With rSCAN, we obtain for ordered Sn₀.₅Ge₁.₅C (P3m1, trigonal) a density of states within about 0.2 eV of the Fermi energy of 0.116 states/eV per atom. With HSE06+D3(BJ), we obtain for TiPt₂Se₄Te₂ (P3̄m1, trigonal) (+1% [112̄0] uniaxial strain) a density of states within about 0.2 eV of the Fermi energy of 0.173 states/eV per atom, a spin polarization near EF of 38.93 %, a largest atomic spin magnetic moment of 0.512 Bohr magnetons, an E(ε) − E(0) of -2.114 meV/atom and a uniaxial tensile stress (negative in compression) of 0.727 GPa. Calculations on ScPd₂AgGa₂ (P3̄m1, trigonal) with hybrid DFT (HSE06) yield a density of states within about 0.2 eV of the Fermi energy of 0.335 states/eV per atom. Calculations on ordered Nb₂W₀.₅Mo₀.₅ (P3̄m1, trigonal) with hybrid DFT (HSE06) yield a density of states within about 0.2 eV of the Fermi energy of 0.742 states/eV per atom.